compound; space group; functional; result
GaVCSn; P3m1; PBE; "theoretical density 5.932 g/cm^3; ⟨dNN⟩ 2.102 Å; unit-cell parameter a 3.320 Å; c 7.372 Å; ⟨dNN⟩ (Sn site, 4-fold coordination) 2.878 Å"
orthorhombic Cr3Fe3Ga2; Amm2; PBEsol; "theoretical density 8.244 g/cm^3; ⟨dNN⟩ 2.429 Å; unit-cell parameter a 4.101 Å; length of lattice vector b 5.065 Å; c 8.979 Å; ⟨dNN⟩ (Ga site, 12-fold coordination) 2.570 Å"